First-principles data

formula; system; theory; remark; result
an O vacancy with added H near the interface of amorphous HfO2 on amorphous SiO2; 1.5 Å into the amorphous SiO2 from interface 1; DFT-HSE06; "one site in one model; not checked against measurements"; "dissociation energy for release of a free H atom, defect charge q = +1 in both initial and final states 4.02 eV; dissociation energy for release of a free H atom, defect charge q = 0 in both initial and final states 2.17 eV; energy gain on capture of a free H atom (positive if bound), Fermi level at the centre of the a-HfO2 gap 2.90 eV"
P on Si's site with added H near the interface of pseudomorphic Si0.5Ge0.5 on Si(001); 3.4 Å into the Si from interface 1; DFT-HSE06; "one site in one model; not checked against measurements"; dissociation energy for release of a free H atom, defect charge q = +1 in both initial and final states 0.62 eV
P on Si's site with added H near the interface of Si4O5N2 on Si(001); 3.5 Å into the Si from interface 1; DFT-r2SCAN; "one site in one model; its depth differs with its charge; not checked against measurements"; "dissociation energy to release a free H atom with the Fermi level at the VBM of Si (positive if bound) 1.54 eV; H binding energy with respect to the isolated atom, Fermi energy at the centre of the Si band gap (positive if binding is favourable) 1.77 eV; H detachment energy to a free atom (electron chemical potential at the Si conduction band bottom, positive if bound) 2.14 eV"
defect complex of an oxygen vacancy and an added hydrogen atom near the a-HfO2/a-Al2O3 heterointerface; 0.9 Å from interface 1 on the amorphous HfO2 side; DFT-r2SCAN; "one site in one model; not checked against measurements"; dissociation energy for release of a free H atom, defect charge q = 0 in both initial and final states 2.39 eV
Ga vacancy with added H near the interface of amorphous SiO2 on β-Ga2O3(-201); 2.5 Å inside β-phase Ga2O3 from interface #1; DFT-HSE06; "one site in one model; not checked against measurements"; "dissociation energy for release of a free H atom, defect charge q = -1 in both initial and final states 4.22 eV; dissociation energy for release of a free H atom, defect charge q = -2 in both initial and final states 5.22 eV; binding energy (positive if bound) relative to a free H atom (Fermi level at the CBM of β-Ga2O3) 3.51 eV"
oxygen vacancy with an added hydrogen atom near the interface of SiO2 deposited on the polar faces of GaN; interface 1, GaN (0001) (Ga face)/amorphous SiO2, d = 2.5 Å into the SiO2; DFT-HSE06; "one site in one model; not checked against measurements"; dissociation energy for release of a free H atom, defect charge q = 0 in both initial and final states 1.66 eV
P on Si's site with added H near the interface of nitrided SiO2 on the polar faces of 4H-SiC; depth 0.7 Å into 4H-SiC measured from interface 1, the (0001) Si face of 4H-SiC facing nitrided SiO2; DFT-HSE06; "one site in one model; not checked against measurements"; "E_bind relative to an isolated H atom (Fermi energy at the 4H-SiC VBM, positive for exothermic binding) 3.22 eV; binding energy relative to an isolated H atom with the Fermi level at midgap of 4H-SiC (positive = bound) 2.71 eV; H removal energy referenced to the free atom at E_F = E_v + E_g of 4H-SiC (positive if bound) 4.28 eV"
near-interface N dangling-bond defect (N bonded to two Si) with additional H in Si3N4/Si(001); 0.1 Å from interface 2 on the amorphous Si3N4 side; HISS; "one site in one model; a lower structure may be missing; not checked against measurements"; "dissociation energy for release of a free H atom, defect charge q = 0 in both initial and final states 5.01 eV; dissociation energy to release a free H atom with the Fermi level at the VBM of Si (positive if bound) 5.01 eV; H binding energy with respect to the isolated atom, Fermi energy at the centre of the Si band gap (positive if binding is favourable) 4.42 eV; H detachment energy to a free atom (electron chemical potential at the Si conduction band bottom, positive if bound) 3.72 eV"
C on O's site with added H near the interface of amorphous Al2O3 on amorphous InGaZnO4; 6.9 Å into the amorphous InGaZnO4 from interface 1; HISS; "one site in one model; includes a wider rearrangement of the stack; an unsure charge correction; the passivant doesn't stay bonded at the defect; its depth differs with its charge; not checked against measurements"; "energy released on binding a free H atom, with the Fermi level at the valence-band maximum of amorphous InGaZnO4 6.04 eV; energy gain on capture of a free H atom (positive if bound), Fermi level at the centre of the a-InGaZnO4 gap 4.27 eV; binding energy E_b referenced to an isolated H atom, positive for a bound state, for the Fermi level at the conduction band minimum of amorphous InGaZnO4 2.49 eV"
Ga vacancy with added H near the interface of Al2O3 on GaN(0001); 3.4 Å inside GaN from interface 1, Al2O3/GaN on the (0001) Ga face; DFT-HSE06; "one site in one model; not checked against measurements"; "dissociation energy for release of a free H atom, defect charge q = 0 in both initial and final states 4.89 eV; dissociation energy for release of a free H atom, defect charge q = -1 in both initial and final states 5.11 eV; dissociation energy for release of a free H atom, defect charge q = -2 in both initial and final states 5.07 eV; hydrogen binding energy referenced to the isolated atom in the n-type limit (Fermi energy at the CBM of GaN, positive if favorable) 3.47 eV"
defect complex of C_O and H near the interface of amorphous HfO2 on amorphous In3GaZn2O8; 0.5 Å from interface 1 on the amorphous In3GaZn2O8 side; HISS; "one site in one model; not checked against measurements"; dissociation energy for release of a free H atom, defect charge q = -1 in both initial and final states 4.19 eV
an O vacancy with added H near the interface of amorphous La2O3 on amorphous SiO2; 6.1 Å into the amorphous La2O3 from interface 1; HISS; "one site in one model; a nearby site is lower; a lower state of another sort isn't counted; a lower structure may be missing; the passivant doesn't stay bonded at the defect; its depth differs with its charge; not checked against measurements"; "dissociation energy for release of a free H atom, defect charge q = +2 in both initial and final states 2.66 eV; energy released on binding a free H atom, with the Fermi level at the valence-band maximum of amorphous La2O3 6.53 eV; energy gain on capture of a free H atom (positive if bound), Fermi level at the centre of the a-La2O3 gap 3.85 eV"
N on O's site with added H near the interface of amorphous Al2O3 on amorphous InGa3Zn2O8; 6.3 Å into the amorphous InGa3Zn2O8 from interface 1; HISS; "one site in one model; includes a wider rearrangement of the stack; an unsure charge correction; not checked against measurements"; dissociation energy for release of a free H atom, defect charge q = +3 in both initial and final states 1.76 eV
O dangling bond (backed by one Si) with added H near the interface of amorphous SiO2 on monolayer MoS2; 0.5 Å from interface 1 on the amorphous SiO2 side; r2SCAN+rVV10; "one site in one model; a lower structure may be missing; the same calculation in HSE06 missed its lab check"; "atomic H binding energy (positive if bound), E_F at mid-gap of single-layer MoS2 4.65 eV; binding energy of H relative to the free atom (positive = bound), Fermi energy at the conduction band edge of monolayer MoS2 3.79 eV"
Si dangling bond (backed by three O) with added H near the interface of SiO2 on Si0.5Ge0.5(001) strained to Si; 3.2 Å from interface 2 on the amorphous SiO2 side; HISS; "one site in one model; a lower structure may be missing; the same calculation in HSE06 missed its lab check"; "dissociation energy for release of a free H atom, defect charge q = 0 in both initial and final states 4.31 eV; hydrogen binding energy referenced to the free atom (Fermi energy at the Si0.5Ge0.5 valence-band maximum, positive if favourable) 4.31 eV; E_b vs. free H atom (E_F = E_v + E_g/2 in Si0.5Ge0.5, > 0 if bound) 4.31 eV; hydrogen binding energy referenced to the isolated atom in the n-type limit (Fermi energy at the CBM of Si0.5Ge0.5, positive if favorable) 4.31 eV"
C on Ga's site with added H near the interface of Si3N4 on the polar faces of GaN; 0.5 Å into the GaN from interface 1, the Ga face, (0001), of GaN against Si3N4; DFT-HSE06; "one site in one model; includes a wider rearrangement of the stack; not checked against measurements"; "dissociation energy for release of a free H atom, defect charge q = +1 in both initial and final states 2.65 eV; dissociation energy for release of a free H atom, defect charge q = 0 in both initial and final states 3.74 eV; dissociation energy for release of a free H atom, defect charge q = -1 in both initial and final states 2.91 eV; dissociation energy for release of a free H atom, defect charge q = -2 in both initial and final states 3.47 eV; hydrogen binding energy referenced to the isolated atom in the n-type limit (Fermi energy at the CBM of GaN, positive if favorable) 3.19 eV"
defect complex of C_O and H near the interface of amorphous SiO2 on amorphous InGaZnO4; 4.0 Å from interface 1 on the amorphous InGaZnO4 side; DFT-HSE06; "one site in one model; includes a wider rearrangement of the stack; an unsure charge correction; the passivant doesn't stay bonded at the defect; not checked against measurements"; "energy released on binding a free H atom, with the Fermi level at the valence-band maximum of amorphous InGaZnO4 5.51 eV; energy gain on capture of a free H atom (positive if bound), Fermi level at the centre of the a-InGaZnO4 gap 4.20 eV"
a Si dangling bond (backed by three O) with added H near the interface of SiO2 on Si0.75Ge0.25(001) strained to Si; 3.6 Å into the amorphous SiO2 from interface 2; DFT-r2SCAN; "one site in one model; a lower structure may be missing; the same calculation in HSE06 missed its lab check"; "dissociation energy for release of a free H atom, defect charge q = 0 in both initial and final states 4.21 eV; hydrogen binding energy referenced to the free atom (Fermi energy at the Si0.75Ge0.25 valence-band maximum, positive if favourable) 4.21 eV; E_b vs. free H atom (E_F = E_v + E_g/2 in Si0.75Ge0.25, > 0 if bound) 4.21 eV; hydrogen binding energy referenced to the isolated atom in the n-type limit (Fermi energy at the CBM of Si0.75Ge0.25, positive if favorable) 4.21 eV"
Si DB (back bonds: 2 Si, 1 O) + H near the HfSiO4/Si(001) interface; 0.7 Å beneath the top (001) surface of Si in contact with HfSiO4, interface 1; DFT-HSE06; "one site in one model; a lower structure may be missing; this method missed its lab check"; "dissociation energy for release of a free H atom, defect charge q = 0 in both initial and final states 3.54 eV; dissociation energy to release a free H atom with the Fermi level at the VBM of Si (positive if bound) 3.18 eV; H binding energy with respect to the isolated atom, Fermi energy at the centre of the Si band gap (positive if binding is favourable) 3.54 eV; H detachment energy to a free atom (electron chemical potential at the Si conduction band bottom, positive if bound) 3.47 eV"
nitrogen dangling bond with three Ga neighbours plus an added H atom, near the interface of a HfO2 on GaN(0001) stack; in the GaN, 1.3 Å away from interface 2 with HfO2, nitrogen face (000-1); DFT-HSE06; "one site in one model; a lower structure may be missing; not checked against measurements"; "dissociation energy for release of a free H atom, defect charge q = 0 in both initial and final states 4.60 eV; hydrogen binding energy referenced to the free atom (Fermi energy at the GaN valence-band maximum, positive if favourable) 4.60 eV; E_b vs. free H atom (E_F = E_v + E_g/2 in GaN, > 0 if bound) 4.14 eV; hydrogen binding energy referenced to the isolated atom in the n-type limit (Fermi energy at the CBM of GaN, positive if favorable) 2.53 eV"
W on Ga's site with added H near the interface of amorphous HfO2 on amorphous InGaZnO4; 2.8 Å into the amorphous InGaZnO4 from interface 1; HISS; "one site in one model; includes a wider rearrangement of the stack; an unsure charge correction; its depth differs with its charge; not checked against measurements"; "energy released on binding a free H atom, with the Fermi level at the valence-band maximum of amorphous InGaZnO4 5.94 eV; energy gain on capture of a free H atom (positive if bound), Fermi level at the centre of the a-InGaZnO4 gap 4.16 eV; binding energy E_b referenced to an isolated H atom, positive for a bound state, for the Fermi level at the conduction band minimum of amorphous InGaZnO4 2.39 eV"
Pt on Si's site with added H near the interface of SiO2 on Si(001) (model 3); 3.4 Å into the Si from interface 1; HISS; "one site in one model; not checked against measurements"; "dissociation energy for release of a free H atom, defect charge q = +1 in both initial and final states 2.72 eV; dissociation energy for release of a free H atom, defect charge q = -1 in both initial and final states 2.71 eV; dissociation energy for release of a free H atom, defect charge q = -2 in both initial and final states 2.74 eV; dissociation energy to release a free H atom with the Fermi level at the VBM of Si (positive if bound) 2.68 eV; H binding energy with respect to the isolated atom, Fermi energy at the centre of the Si band gap (positive if binding is favourable) 2.35 eV; H detachment energy to a free atom (electron chemical potential at the Si conduction band bottom, positive if bound) 2.71 eV"